Simulation summary

When TiCu4Al intermetallic (Cmmm) is calculated with MACE-MPA-0 (machine-learned potential) (remark: without LO-TO splitting), the top optical phonon is 301 cm-1.

When Ge5S2Se6Te2 (P3m1) is calculated with r2SCAN+rVV10 (remark: without LO-TO splitting), the top optical phonon is 357 cm-1.